the aqueous cleavage of the In-P bond of In(OH)2(H2O)-PH2 (a cluster model of InP) by acid hydrolysis with H3O⁺, 3 further explicit waters, etchant at 1 mol/L, hydrolysis; ωB97M-V/SMD//B3LYP-D4 (remark: this method missed its lab check; includes the metal's uptake of water; the metal may hold too few waters); electronic energy of the first transition state relative to the separated reactants (3 H transfers) -10.2 kJ/mol; electronic energy of the intermediate relative to the separated reactants (with the bond whole and no new group other than water on the metal) -77.4 kJ/mol; electronic energy of the exit-channel complex relative to the separated-reactant asymptote -75.3 kJ/mol
aqueous Hf-O scission with the HF/H3O⁺ pair as the etchant (Hf(OH)F2-OHf(OH)3 cluster for HfO2), 3 further explicit waters, etchant at 1 mol/L, its parts already together, a path on which the metal first binds the new group; ωB97M-V/SMD//B3LYP-D4 (remark: this method missed its lab check; a structure keeps a stray imaginary mode; includes the metal's uptake of water; the metal may hold too few waters; forms with a further bridge, which can be much lower, were left out); electronic energy of the first saddle point (Hf–F bond formation) measured from the separated reactants -216.2 kJ/mol
aqueous cleavage of the Si-H bond of Si(OSiH3)(SiH3)2-H (a cluster model of silicon's native oxide) by F⁻ with NH4⁺, 3 further explicit waters, etchant at 1 mol/L, its parts already together, associative path; ωB97M-V/SMD//B3LYP-D4 (remark: this method missed its lab check; no saddle was found, so a constrained structure stands in for it); electronic energy of the first saddle point (Si–F bond formation) measured from the separated reactants -7.2 kJ/mol
oxidation of the Si–H bond in the silicon cluster model Si(SiH3)2F–H by ClO⁻ in aqueous solution, 3 further explicit waters, etchant at 1 mol/L, multistep oxidation; ωB97M-V/SMD//B3LYP-D4 (remark: this method missed its lab check; no saddle was found, so a constrained structure stands in for it); electronic energy of the first saddle point (Si–O bond formation) measured from the separated reactants -24.4 kJ/mol
Si–O bond cleavage in Si(OSiH3)3-OH (a cluster model of SiO2) by NH2O⁻ in aqueous solution, 3 further explicit waters, etchant at 1 mol/L, associative path; ωB97M-V/SMD//B3LYP-D4 (remark: this method missed its lab check); TS1 electronic energy relative to infinitely separated reactants (Si-O bond forming, H transferring) -64.5 kJ/mol; relative electronic energy of the adduct intermediate (separated reactants set to zero) -92.3 kJ/mol; electronic energy of the second transition state (Si–O bond breaking) with respect to the isolated reactants -23.0 kJ/mol; electronic energy of the exit-channel complex relative to the separated-reactant asymptote -29.9 kJ/mol
the aqueous cleavage of the B-O bond of BF2-OSi(OH)3 (a cluster model of borosilicate glass) by H2F3⁻, 3 further explicit waters, etchant at 1 mol/L, associative path; ωB97M-V/SMD//B3LYP-D4 (remark: this method missed its lab check; no saddle was found, so a constrained structure stands in for it); E_el(TS1) − E_el(separated reactants) for B–O bond formation with 2 H transfers -50.6 kJ/mol
Si–Si oxidation by ClO⁻(aq) in silicon modeled as the Si(SiH3)3-SiH3 cluster, 3 further explicit waters, etchant at 1 mol/L, multistep oxidation; ωB97M-V/SMD//B3LYP-D4 (remark: this method missed its lab check; no saddle was found, so a constrained structure stands in for it); electronic energy of the first saddle point (Si–O bond formation) measured from the separated reactants -30.5 kJ/mol
Si(GeH3)(OH)2-GeH3 + HO2⁻ reaction in aqueous solution (Si–Ge bond oxidation, SiGe cluster model), 2 further explicit waters, etchant at 1 mol/L, multistep oxidation; ωB97M-V/SMD//B3LYP-D4 (remark: this method missed its lab check; no saddle was found, so a constrained structure stands in for it); electronic energy of the first saddle point (Si–O bond formation) measured from the separated reactants -40.4 kJ/mol